First-principles data

| formula | symmetry | case | method | result |
|---|---|---|---|---|
| monoclinic Co2MnSe4 | C2/m, monoclinic | - | SevenNet-l3i5 (machine-learned potential) | cell volume per atom 17 Å3/atom |
| tetragonal AlFe3Ta2 | P4/mmm, tetragonal | - | PBEsol | ΔEf -0.3 eV per atom |
| monoclinic SnHgCu2Te4 | C2, monoclinic | - | r²SCAN | calculated energy band gap 0.0 eV |
| tetragonal manganese molybdate (MnMoO4) | P4/nbm, tetragonal | in the CaMoO4 lattice | LAK | largest on-site spin moment 4.609 μB |
| Zr2NiAu | Pmc21 | - | PET-OMat-S (machine-learned potential) | cell volume per atom 19 Å3/atom |
| orthorhombic hafnium silicate (HfSiO4) | Cmmm, orthorhombic | -2.4% (010) biaxial strain | mBJ | harmonic average of the effective mass of holes over crystal directions 1.998 m0 |
| tetragonal Al2Ir2FeMnNb2 | P-4m2, tetragonal | - | PBEsol+DMFT | largest paramagnetic-state d-shell local moment at long times 1.048 μB; largest instantaneous d-shell magnetic moment 1.903 μB; quasiparticle mass enhancement factor m*/mb 2.513 |
| rhombohedral InYSe3 | R3m, rhombohedral | - | PET-OMAD-S+D3(BJ) (machine-learned potential) | elastic stiffness constant C44 17.42 GPa; ν_VRH 0.306 |